Simulation summary

Si$_{4}$V$_{5}$ in P4$_{1}$2$_{1}$2, tetragonal by r2SCAN meta-GGA => net spin moment 0.21 μB per atom
Ni$_{3}$PdPt in C2/m, monoclinic by r2SCAN meta-GGA => net spin moment 0.62 μB per atom